DFT results

[r2SCAN on HSE06 geometries] α-quartz SiO2, B-for-Si substitution neighboring a F-for-O substitution, charge -1, spin 1/2, about C1 symmetry, nucleus: O with 2 Si at 1.59 to 1.65 Å, 1.65 Å from the atom with the most spin (remark: this charge is never the stable one; in a test radical the isotropic part was over 25% off the all-electron value): isotropic hyperfine parameter a for ¹⁷O = -131 MHz, ¹⁷O dipolar hyperfine coupling T (A∥ = a_iso + 2T) = -12.3 MHz
[PBEsol on HSE06 geometries] monoclinic HfO2 (#14), Ta in an interstitial position, charge +2, spin 1/2, about C1 symmetry, nucleus: O with 1 Ta at 2.12 Å and 4 Hf at 2.13 to 2.44 Å, 2.12 Å from the atom with the most spin: isotropic hyperfine parameter a for ¹⁷O = -4.99 MHz, ¹⁷O dipolar hyperfine coupling T (A∥ = a_iso + 2T) = -2.73 MHz, atomic spin population (Voronoi partitioning) = 0.027 electrons